Simulation summary

Task: estimate the r2SCAN+rVV10 result for Al₃Ni₂PdHf₃ (space group P6̄2m).
Answer: density of states within about 0.2 eV of the Fermi level 0.355 states/eV per atom

Task: estimate the optB86b-vdW result for a (100)-oriented PdRhBaSb₂ surface (space group P4/nmm) (9.4 Å thick layer).
Answer: density of states within about 0.2 eV of the Fermi level 0.711 states/eV per atom

Q: What does DFT (r2SCAN) give for a (100)-oriented PtRh₂Ru surface (space group I4/mmm) (3.8 Å thick layer)?
A: The density of states within about 0.2 eV of the Fermi level is 1.786 states/eV per atom.

Q: What does DFT (LDA) give for a (010)-oriented V₂MgSe₄ surface (space group C2/m) (8.5 Å thick layer)?
A: The density of states within about 0.2 eV of the Fermi level is 0.586 states/eV per atom.

Task: estimate the TM result for Hf2AlC MAX phase (space group P63/mmc).
Answer: density of states within about 0.2 eV of the Fermi level 0.305 states/eV per atom

Q: What does BEEF-vdW give for RuVNb₄ (space group P4/mmm)?
A: The density of states within about 0.2 eV of the Fermi level is 0.934 states/eV per atom.

Q: What does hybrid DFT (HSE06) give for a (100)-oriented Ta₈Ti surface (space group I4/mmm) (19.6 Å thick layer)?
A: The density of states within about 0.2 eV of the Fermi level is 1.048 states/eV per atom.

Task: estimate the vdW-DF-cx result for FePd2Ni6 (space group C2/m).
Answer: density of states within about 0.2 eV of the Fermi level 1.178 states/eV per atom, spin polarisation near the Fermi level -71.43 % and largest spin moment on one atom 2.877 μB

Task: estimate the HISS result for a (001) film of SrMg6La5 (about 8 Å thick ({110} on the underlying cubic axes)) (remark: doubtful).
Answer: density of states within about 0.2 eV of the Fermi level 1.093 states/eV per atom

Q: What does HISS give for a (001)-oriented film of Ti₅O₂ (roughly 8 Å in thickness, outermost Ti sites occupied by V)?
A: The density of states within about 0.2 eV of the Fermi level is 0.388 states/eV per atom.

Task: estimate the DFT (LDA) result for WYO₄ (space group Cmmm).
Answer: density of states within about 0.2 eV of the Fermi level 0.436 states/eV per atom

Task: estimate the DFT (LDA) result for a (110)-oriented Cu₇Ag surface (space group P4/mmm) (5.5 Å thick layer) (remark: doubtful).
Answer: density of states within about 0.2 eV of the Fermi level 0.288 states/eV per atom

Q: What does DFT (PBEsol) give for a (010)-oriented film of Sn₂Ir₂Ba (~12 Å thick, indexed on the ordered crystal's axes)?
A: The density of states within about 0.2 eV of the Fermi level is 0.540 states/eV per atom.

Q: What does DFT (PBEsol) give for the (110) surface of Sc2RuNi (space group Fm-3m) (6.7 Å film)?
A: The density of states within about 0.2 eV of the Fermi level is 0.691 states/eV per atom.

Task: estimate the r2SCAN+rVV10 result for a (100)-oriented Ga₅Co₂Sr surface (space group Immm) (9.9 Å thick layer).
Answer: density of states within about 0.2 eV of the Fermi level 0.648 states/eV per atom

Q: What does DFT (PBEsol) give for a (0001)-oriented Bi₈Pd₃Pt surface (space group R3̄) (7.8 Å thick layer) (remark: doubtful)?
A: The density of states within about 0.2 eV of the Fermi level is 0.415 states/eV per atom.

Task: estimate the DFT (PBEsol) result for a (010)-oriented GaNi₂S₃ surface (space group Cc) (10.8 Å thick layer).
Answer: density of states within about 0.2 eV of the Fermi level 0.729 states/eV per atom

Task: estimate the DFT (LDA) result for a (111)-oriented SnCu₃ surface (space group Pm3̄m) (8.8 Å thick layer).
Answer: density of states within about 0.2 eV of the Fermi level 0.439 states/eV per atom

Q: What does DFT (PBEsol) give for the (100) facet of TiSi (titanium monosilicide) (space group Cmmm) (12.6 Å thick layer) (remark: doubtful)?
A: The density of states within about 0.2 eV of the Fermi level is 0.592 states/eV per atom.

Task: estimate the DFT (PBEsol) result for a (100)-oriented CrTa₄ surface (space group I4/m) (3.6 Å thick layer).
Answer: density of states within about 0.2 eV of the Fermi level 1.001 states/eV per atom, spin polarisation near the Fermi level -5.37 % and largest spin moment on one atom 3.404 μB

Q: What does optB88-vdW give for GaTi₃ (space group Pmmn)?
A: The density of states within about 0.2 eV of the Fermi level is 0.918 states/eV per atom.

Q: What does BLYP give for a (110)-oriented Ni₄ScMg₃ surface (space group P4/mmm) (10.9 Å thick layer)?
A: The density of states within about 0.2 eV of the Fermi level is 0.518 states/eV per atom.

Task: estimate the optPBE-vdW result for the (110) surface of Sc3RuPt2 (space group P4/mmm) (9.3 Å film) (remark: doubtful).
Answer: density of states within about 0.2 eV of the Fermi level 0.516 states/eV per atom

Q: What does BLYP give for the (10-10) surface of HfZr2 (space group P6/mmm) (8.6 Å film)?
A: The density of states within about 0.2 eV of the Fermi level is 1.413 states/eV per atom.

Q: What does LDA (VWN) give for a (001)-oriented film of WNb₂ (≈10-Å-thick layer)?
A: The density of states within about 0.2 eV of the Fermi level is 1.326 states/eV per atom.

Task: estimate the DFT (LDA) result for a (100)-oriented Sn₄Ir surface (space group P4/nbm) (6.3 Å thick layer).
Answer: density of states within about 0.2 eV of the Fermi level 0.541 states/eV per atom

Q: What does DFT (r2SCAN) give for a (001)-oriented Ni₃V₂ surface (space group Cmcm) (6.1 Å thick layer)?
A: The density of states within about 0.2 eV of the Fermi level is 0.969 states/eV per atom, the spin polarisation near the Fermi level is 23.94 % and the largest spin moment on one atom is 1.428 μB.

Q: What does DFT (r2SCAN) give for the (110) surface of Co2Ni3 (space group I4/mmm) (3.4 Å film)?
A: The density of states within about 0.2 eV of the Fermi level is 1.119 states/eV per atom, the spin polarisation near the Fermi level is -68.71 % and the largest spin moment on one atom is 2.026 μB.

Task: estimate the DFT (r2SCAN) result for a (110) film of AgZnTe2 (about 9 Å thick).
Answer: density of states within about 0.2 eV of the Fermi level 0.597 states/eV per atom

Q: What does hybrid DFT (HSE06) give for a (100)-oriented Al₂Ag₂Ba surface (space group P4/nmm) (9.2 Å thick layer)?
A: The density of states within about 0.2 eV of the Fermi level is 0.524 states/eV per atom.

Q: What does HSE06+D3(BJ) give for AsP (space group C2/m)?
A: The density of states within about 0.2 eV of the Fermi level is 0.127 states/eV per atom.

Q: What does DFT (LDA) give for a (110)-oriented Ga₄ZnMg₅ surface (space group P4/mmm) (7.0 Å thick layer) (remark: doubtful)?
A: The density of states within about 0.2 eV of the Fermi level is 0.382 states/eV per atom.